DFT results

formula; space group; functional; E_f [eV/atom]
CoK2O3; C2/m; r2SCAN; -1.47
TaCsF6; R-3; HSE06; -3.42